Computed values

| Crystal | System | Theory | Remark | Number of free carriers each dopant contributes to the host bands |
|---|---|---|---|---|
| hexagonal SiC (4H, P6₃mc) with 1.3×10²¹ Zn atoms/cm³ occupying 2.78% of the Si positions | charge-neutral periodic doping, hexagonal site bonded to 4 carbon atoms, cell fixed to the undoped r2SCAN lattice, dopant site symmetry 3m, no spin-orbit interaction | HSE06 on r2SCAN geometries | not checked against measurements; another form is close in energy, and other methods may prefer it; one dopant per cell can't show mixed charge states | 0.00 |
| 2H-WS₂:Cl (P63/mmc, [Cl] = 5.7×10²⁰ cm⁻³, 1.56% of S sites) | bulk vdW solid, neutral dopant array, undoped-host lattice parameters from r2SCAN+rVV10, site point group m, SOC off | r2SCAN on r2SCAN+rVV10 geometries | not checked against measurements; another form is close in energy, and other methods may prefer it; one dopant per cell can't show mixed charge states | 0.00 |
| 2H-WS2 (P63/mmc) with Te on 6.25% of the S sites (2.3×10²¹ cm⁻³) | bulk layered crystal, periodic array of neutral dopants, at the undoped r2SCAN+rVV10 lattice, no spin-orbit coupling | r2SCAN on r2SCAN+rVV10 geometries | not checked against measurements | 0.00 |
| heavily doped GaP (F-43m) with 3.12% substitution of Ga by In ([In] = 7.7×10²⁰ cm⁻³) | neutral dopants on a regular lattice, r2SCAN cell of the dopant-free crystal, SOC off | DFT-r2SCAN | not checked against measurements | 0.00 |